Simulation summary

When B2 PdCu (No. 221) is calculated with r2SCAN, the unit-cell parameter a is 2.980 Å, the ρ is 10.67 g/cc, the mean distance to the closest neighbouring atom is 2.581 Å and the average distance d_avg from Pd to the 8 nearest atoms is 2.581 Å. In experiments on it, a = 2.995 Å (CsCl type (B2)). We ran HSE06 on Sr2Se3 (I41md) (at 4 GPa) and found that its unit-cell parameter a is 5.748 Å, its c-axis length is 15.72 Å, its ρ is 5.271 g/cc, its mean distance to the closest neighbouring atom is 2.743 Å, its shortest Se–neighbor distance in the first coordination shell is 2.379 Å and its first-shell Se bond distance (max.) is 3.136 Å. We ran HSE06 on ScGaAlN3 (No. 107) (+4.5% biaxial strain in the (110) plane) and found that its unit-cell parameter a is 3.072 Å, its c-axis length is 13.18 Å, its ρ is 4.920 g/cc, its mean distance to the closest neighbouring atom is 2.053 Å, its shortest Sc–neighbor distance in the first coordination shell is 2.091 Å and its first-shell Sc bond distance (max.) is 2.303 Å. When FrYTe2 (No. 194) is calculated with r2SCAN, the unit-cell parameter a is 4.550 Å, the c-axis length is 18.14 Å, the ρ is 5.791 g/cc and the mean distance to the closest neighbouring atom is 3.310 Å. When Ba3SrNb2O9 (P-3m1) is calculated with HSE06, the unit-cell parameter a is 5.933 Å, the c-axis length is 7.692 Å, the ρ is 5.873 g/cc and the mean distance to the closest neighbouring atom is 2.159 Å. We ran r2SCAN on In2B3N5 (I-4m2) (at 2 GPa) and found that its unit-cell parameter a is 2.841 Å, its c-axis length is 22.28 Å, its ρ is 6.133 g/cc, its mean distance to the closest neighbouring atom is 1.769 Å and its average nearest-neighbor distance at the 4-coordinate In site is 2.083 Å. We ran HSE06 on LuScB2O6 (R-3) and found that its unit-cell parameter a is 4.835 Å, its c-axis length is 15.81 Å, its ρ is 5.253 g/cc, its mean distance to the closest neighbouring atom is 1.537 Å, its shortest Sc–neighbor distance in the first coordination shell is 2.121 Å and its first-shell Sc bond distance (max.) is 2.121 Å. When In2Te3 (I41md) is calculated with PBEsol, the unit-cell parameter a is 8.043 Å, the c-axis length is 12.56 Å, the ρ is 5.005 g/cc and the mean distance to the closest neighbouring atom is 2.761 Å. Experimentally, In2Te3 (F-43m) has a density of 5.8 g/cm³. We ran r2SCAN on AuAgF6 (No. 149) and found that its unit-cell parameter a is 5.134 Å, its c-axis length is 5.143 Å and its ρ is 5.924 g/cc. When Nb2VMn3 (No. 123) (+3% biaxial strain in the (110) plane) is calculated with r2SCAN, the unit-cell parameter a is 2.994 Å, the c-axis length is 9.249 Å, the ρ is 8.059 g/cc, the mean distance to the closest neighbouring atom is 2.551 Å, the shortest Mn–neighbor distance in the first coordination shell is 2.504 Å and the first-shell Mn bond distance (max.) is 3.193 Å. We ran r2SCAN on Hf2V (No. 129) and found that its unit-cell parameter a is 3.181 Å, its c-axis length is 11.45 Å, its ρ is 11.69 g/cc, its mean distance to the closest neighbouring atom is 2.855 Å and its average distance d_avg from Hf to the 14 nearest atoms is 3.239 Å. When In5Ga2Sb3As4 (R3m) is calculated with r2SCAN, the unit-cell parameter a is 4.372 Å, the c-axis length is 75.15 Å, the ρ is 5.519 g/cc, the mean distance to the closest neighbouring atom is 2.634 Å, the shortest In–neighbor distance in the first coordination shell is 2.635 Å and the first-shell In bond distance (max.) is 2.828 Å. When SrAg2GeSi (Fmm2) is calculated with r2SCAN, the unit-cell parameter a is 6.231 Å, the unit-cell parameter b is 6.265 Å, the c-axis length is 10.67 Å, the ρ is 6.446 g/cc, the mean distance to the closest neighbouring atom is 2.662 Å and the average distance d_avg from Sr to the 16 nearest atoms is 3.404 Å. We ran r2SCAN on RhCoAl2 (No. 225) and found that its unit-cell parameter a is 5.817 Å, its ρ is 7.282 g/cc and its mean distance to the closest neighbouring atom is 2.519 Å. When CsYHgF6 (P312) (+2% uniaxial strain along [0001]) is calculated with r2SCAN, the unit-cell parameter a is 6.118 Å, the ρ is 4.358 g/cc, the mean distance to the closest neighbouring atom is 2.295 Å, the shortest Hg–neighbor distance in the first coordination shell is 2.316 Å, the first-shell Hg bond distance (max.) is 2.316 Å and the average lateral strain is -0.398 %. When SrCaS2 (No. 166) (+3% biaxial strain in the (10-10) plane) is calculated with r2SCAN, the unit-cell parameter a is 4.127 Å, the c-axis length is 20.98 Å, the ρ is 3.017 g/cc, the mean distance to the closest neighbouring atom is 2.915 Å, the shortest S–neighbor distance in the first coordination shell is 2.885 Å and the first-shell S bond distance (max.) is 3.045 Å.